AgCuSe₄SiZn in I-4; LDA; formation energy -0.35 eV per atom
CuLuSe₂ in C2/m; PET-OMAD-S (machine-learned potential); bulk elastic modulus 52 GPa
HgS₂SeTeZn₃ in Pmm2; PBEsol; polycrystalline transverse sound velocity 2.002 km s⁻¹; Debye temperature from elastic constants 233.9 K
MgZnSe2 in P-4m2; PBEsol; ω_max(Γ) of the simulation cell 303.5 cm-1; alloy formation enthalpy from the F-43m parent compounds ZnSe and MgSe 16.23 meV per atom
CdMgO₄Zn₂ in P3m1; PBEsol; formation energy -1.62 eV per atom
AlTaW₄ in Cmmm; EAM (force field); volume 16.6 Å³/atom
PbSn2ZnTe4 in C2/m; PBEsol; lowest Γ-point phonon frequency excluding acoustic modes (imaginary reported as negative) -34.44 cm-1
Mg2HgZn2Te5 in R3m; PBEsol; average electron effective mass 0.08 m0
HfTaZn₂ in P4/mmm; r²SCAN; ρ 12.22 g/cm3; average distance from each atom to its closest neighbor 2.841 angstrom; length of lattice vector a 4.136 angstrom; unit-cell edge length c 3.896 angstrom; mean distance between the zinc site and the 12 closest atoms 2.869 angstrom
NbSbTi₂ in Ama2; SevenNet-0 (machine-learned potential); volume 18.2 Å³/atom
GeO₈Sn₃ in P-4m2, at 2.5 gigapascals; rigid-ion Morse (force field); volume 12.3 Å³/atom
HfSe₂ in R-3m, under biaxial strain of +3% in the (0001) plane; HSE06+D3 (remark: doubtful: two programs disagree under rev-vdW-DF2); theoretical band gap Eg 1.41 eV; vs lab value: unstrained HfSe2 (phase not stated): band gap 1.13 eV (single crystal, 298 K, indirect, E perpendicular to c, optical transmission)